DFT results

At the PBEsol level, diffusion of the pair of substitutional Ta and a vacancy on Si sites along the coincidence interface of tetragonal MoSi2(110) with Ti-terminated TiN(111) (matched at 4:9 surface cells, rotated by 0.1°, TiN strained by 0.9% and 0.6%) (remark: the same calculation in r2SCAN missed its lab check; an idealized interface; may be too low, as the bulk's cell is small) shows a migration barrier in the easiest direction minus the bulk's, plus the segregation energy of -0.41 eV.